Sr4TiSnO8 (C2/m) was studied in MACE-MPA-0 (machine-learned potential) (remark: doubtful: the cell and its end members may not have kept one structure), where its formation energy referenced to the Cmce phases of Sr2SnO4 and Sr2TiO4 equals 0.897 meV per atom.